Simulation summary

crystal & symmetry & functional & remark & Pugh's ratio B/G & longitudinal speed of sound [km/s] & transverse speed of sound [km/s] & Debye-averaged speed of sound [km/s] & Debye temperature [K] & κ$_{L}$,min [W/m·K] \\
\hline
In$_{4}$Mg$_{5}$ & I4/mmm & r²SCAN & metallic, and in good metals electrons carry most of the heat & 4.02 & 3.60 & 1.56 & 1.76 & 184 & 0.46 \\
Ta$_{3}$GdO$_{9}$ & C2/m & r²SCAN & - & 1.91 & 6.05 & 3.36 & 3.75 & 491 & 1.4 \\
RuBaGe & P4/nmm & r2SCAN+rVV10 & metallic, and in good metals electrons carry most of the heat & 1.53 & 2.98 & 1.76 & 1.95 & 198 & 0.42 \\
IrGaLaO$_{6}$ & P$\bar{3}$1c & r²SCAN & - & 2.84 & 5.56 & 2.72 & 3.06 & 384 & 1.1 \\
Sr5Ru2N7 & P-1 & r²SCAN & - & 2.04 & 4.98 & 2.71 & 3.02 & 348 & 0.87 \\
TiZrMg$_{2}$N$_{4}$ & P2/m & r²SCAN & - & 1.35 & 9.19 & 5.61 & 6.20 & 839 & 2.3 \\
Y$_{2}$CSe & P6$_{3}$/mmc & r²SCAN & - & 1.43 & 6.04 & 3.64 & 4.02 & 439 & 0.99 \\
ZrTi5Zn6 & Immm & r²SCAN & metallic, and in good metals electrons carry most of the heat & 2.15 & 5.34 & 2.86 & 3.19 & 379 & 0.98 \\
γ-Zn$_{3}$P$_{2}$O$_{8}$ & - & r²SCAN & - & 2.75 & 5.50 & 2.72 & 3.05 & 394 & 1.1 \\
YbCuAl & P-62m & r²SCAN & metallic, and in good metals electrons carry most of the heat & 1.86 & 4.03 & 2.25 & 2.51 & 281 & 0.67 \\
Al4C2SeS & I-4 & r²SCAN & - & 1.62 & 8.12 & 4.73 & 5.25 & 622 & 1.6 \\
NbSeO$_{5}$ & P1 & r2SCAN+rVV10 & - & 1.43 & 4.44 & 2.67 & 2.95 & 368 & 0.96 \\
AgRuSc$_{2}$ & Fm$\bar{3}$m & r²SCAN & metallic, and in good metals electrons carry most of the heat & 2.98 & 5.03 & 2.42 & 2.72 & 310 & 0.80 \\
NdCo₂Ge₂ & I4/mmm & r²SCAN & metallic, and in good metals electrons carry most of the heat & 1.58 & 5.08 & 2.97 & 3.30 & 384 & 0.94 \\
PdNi$_{2}$Te$_{4}$ & Fd$\bar{3}$m & r²SCAN & metallic, and in good metals electrons carry most of the heat & 3.40 & 3.86 & 1.78 & 2.00 & 210 & 0.51 \\
AlCuPd$_{2}$Mg$_{2}$Y$_{3}$ & Amm2 & r²SCAN & metallic, and in good metals electrons carry most of the heat & 2.74 & 4.57 & 2.26 & 2.54 & 275 & 0.67 \\